Q: What does HSE06 give for a near-interface dangling-bond defect on a C atom bonded to three Si atoms, in SiO2 on the polar (0001)/(000-1) surfaces of 4H-SiC (0.8 Å into the 4H-SiC from interface 2, the C face, (000-1), of 4H-SiC against SiO2, total charge -1, reaction: C-H + H in a bond of the channel → bare C + H2) (remark: one path at one site in one model; the bonds that change differ from those named; an end point may not be fully relaxed; the path dips below its end; this method missed its lab check)?
A: The energy of the final state relative to the neutral dangling bond alone, H2 in the gas and an electron at the conduction edge of 4H-SiC is -1.24 eV.